1. WAlO₄ in Cmmm, (001) in-plane biaxial strain of +1.5%: r2SCAN-L density of electronic states g(E) within roughly 0.2 eV on either side of the Fermi level 0.183 states/eV per atom, strain energy 6.544 meV per atom, average in-plane normal stress (+ tensile, − compressive) 7.468 GPa
2. Mn₂RuAuSb₂ in P4̄m2: PBEsol density of electronic states g(E) within roughly 0.2 eV on either side of the Fermi level 0.497 states/eV per atom, spin polarization near the Fermi level 61.40 %, largest on-site spin moment 3.492 Bohr magnetons
3. LiNi₃C in Pm3̄m: PBEsol density of electronic states g(E) within roughly 0.2 eV on either side of the Fermi level 0.903 states/eV per atom, spin polarization near the Fermi level 15.51 %, G_VRH 54.96 GPa, Hill-averaged Young's modulus 149.7 GPa, elastic stiffness coefficient c11 354.3 GPa, elastic stiffness coefficient c12 93.92 GPa
4. HfTa₃ in Fm3̄m: AM05 density of electronic states g(E) within roughly 0.2 eV on either side of the Fermi level 1.519 states/eV per atom, Fermi-surface average of vF 4.822 10⁵ m/s
5. 1T-NbSe₂ in P3̄m1, +2.4% strain applied along the [112̄0] axis: r2SCAN+D3(BJ) density of electronic states g(E) within roughly 0.2 eV on either side of the Fermi level 0.624 states/eV per atom, Fermi-surface average of vF 4.394 10⁵ m/s, strain energy 4.700 meV per atom, σ_uniaxial (tensile > 0) 2.852 GPa
6. AuCu3-type UAl₃: HSE06 (remark: not the ground state) density of electronic states g(E) within roughly 0.2 eV on either side of the Fermi level 0.382 states/eV per atom, spin polarization near the Fermi level 2.59 %, largest on-site spin moment 2.377 Bohr magnetons
7. Zr₃HfCN₃ in P4/mmm: r2SCAN+SOC density of electronic states g(E) within roughly 0.2 eV on either side of the Fermi level 0.278 states/eV per atom
8. Co₄Pd in I4/mmm, (100) in-plane biaxial strain of -1.5%: PBEsol density of electronic states g(E) within roughly 0.2 eV on either side of the Fermi level 1.045 states/eV per atom, spin polarization near the Fermi level -70.09 %, largest on-site spin moment 1.798 Bohr magnetons, strain energy 6.739 meV per atom, average in-plane normal stress (+ tensile, − compressive) -6.676 GPa
9. SrScAg₂Ga₂ in P3̄m1: HSE06 density of electronic states g(E) within roughly 0.2 eV on either side of the Fermi level 0.372 states/eV per atom, G_VRH 36.32 GPa, Hill-averaged Young's modulus 90.28 GPa, elastic stiffness coefficient c11 146.7 GPa, elastic stiffness coefficient c12 47.31 GPa, elastic stiffness coefficient c13 17.32 GPa
10. IrCu₃Al₆ in P3m1: PBEsol density of electronic states g(E) within roughly 0.2 eV on either side of the Fermi level 0.183 states/eV per atom
11. Sc₂SiSe in R3̄m: HSEsol+SOC density of electronic states g(E) within roughly 0.2 eV on either side of the Fermi level 0.152 states/eV per atom, Fermi-surface average of vF 6.560 10⁵ m/s
12. Y₂ZnN in Cmcm, at the lattice parameters of In₂ZnN: BEEF-vdW density of electronic states g(E) within roughly 0.2 eV on either side of the Fermi level 0.476 states/eV per atom
13. MnPd₃ in P6₃/mmc: AM05+SOC density of electronic states g(E) within roughly 0.2 eV on either side of the Fermi level 1.052 states/eV per atom, largest on-site spin moment 3.890 Bohr magnetons, largest orbital moment magnitude on any atom 0.019 Bohr magnetons; vs measured: MnPd3 (tetragonal, I4/mmm): ordered moment 4.1 μB (for Mn, 77 K)
14. KMnAs in P4/nmm, pressurized to 4.5 GPa: BLYP density of electronic states g(E) within roughly 0.2 eV on either side of the Fermi level 0.899 states/eV per atom, spin polarization near the Fermi level -31.02 %, largest on-site spin moment 2.379 Bohr magnetons
15. bcc Pb: LDA density of electronic states g(E) within roughly 0.2 eV on either side of the Fermi level 0.558 states/eV per atom, Fermi-surface average of vF 13.81 10⁵ m/s
16. RbCd₄Bi₃ in P4/mmm: WC (remark: doubtful) density of electronic states g(E) within roughly 0.2 eV on either side of the Fermi level 0.189 states/eV per atom